Simulation summary

We ran HSE06 hybrid DFT on a (110)-oriented slab of CuAgLa₂ (ca. 8 Å thick, outermost silver exchanged for lithium) and found that its work function is 3.0 eV.

When the (001) surface of HfVO4 in P21/c (9.7 Å film) is calculated with vdW-DF (remark: doubtful: it includes the strain energy of another functional's geometry), the surface energy is 1.0 J/m2.

When Na3LiAu4Br8 in R-3m is calculated with PET-OMat-S (machine-learned potential), the bulk modulus is 12 GPa.

When Nb₄Ti₅ in Fmmm, No. 69 is calculated with PET-MAD-S 1.6 (machine-learned potential) (remark: doubtful: it relaxed to a cell whose proportions differ from the given one's by over 8%), the formation energy is 0.1 eV/atom.

We ran DFT (PBEsol) on a (100) film of La2IrGe (about 11 Å thick (on the ordered crystal's own axes), with Y for the outermost La) and found that its work function is 3.4 eV.

We ran AM05 on Cu₃Rh₂CoZr₃Si₆ in F222, No. 22 and found that its density of states within about 0.4 eV of the Fermi level is 0.553 states/eV per atom.

We ran DFT (PBEsol) on AgCuMgI₄ in I4̄, No. 82 and found that its mean electronic relative permittivity is 4.858 and its long-wavelength refractive index (mean over directions) is 2.204.

We ran HSE12s on the (001) surface of Fe4Pt2Pd3 in C2/m (15.3 Å film) and found that its density of states within about 0.2 eV of the Fermi level is 0.290 states/eV per atom, its spin polarisation near the Fermi level is -20.57 % and its largest spin moment on one atom is 3.664 μB.

When AlPtSr₂ (112̄0) in R3m, No. 160 (8.7 Å thick film) is calculated with r2SCAN meta-GGA, the surface energy is 0.7 J/m2.

We ran DFT (PBEsol) on Al₅Fe₂Ti (100) in I4/mmm, No. 139 (7.8 Å thick film) and found that its surface energy is 2.1 J/m2.

We ran vdW-DF-cx on Ti₃Te₂ in I4/mmm, No. 139 (remark: doubtful: it includes the strain energy of another functional's geometry) and found that its formation energy is -0.6 eV/atom.

We ran r²SCAN+SOC on Na on the Ca site (Na_Ca) in AuPtCa₂ in Fm3̄m, No. 225 (substitution level 1/16) (remark: doubtful: it includes the strain energy of another functional's geometry) and found that its substitution energy is 1.2 eV.

We ran DFT-LDA on Zn₈AgSc₃ in P3m1, No. 156 (remark: doubtful: it includes the strain energy of another functional's geometry) and found that its energy of mixing from ScZn2 and AgZn2 in the P63/mmc structure is -37.91 meV/atom.

When a neutral vacancy on the At sublattice (V_At) in KAt in Fm3̄m, No. 225 (periodic cell with 32 atoms) is calculated with r²SCAN+D3(BJ), the net spin moment of the cell is 0.998 μB and the largest spin moment on one atom is 0.025 μB.

We ran DFT (PBEsol) on the (10-10) surface of ScIn2N3 in P-3m1 (5.6 Å film) and found that its work function is 5.2 eV.

We ran r2SCAN meta-GGA on Se on the Te site (Se_Te) (next to 4 Ba and 2 Ca) in ordered Ba₀.₇₅Ca₀.₂₅Te in P2/c, No. 13 (12.5% Se substitution) and found that its calculated widest gap near the Fermi level is 1.985 eV and its calculated gap between filled and empty levels is 1.985 eV.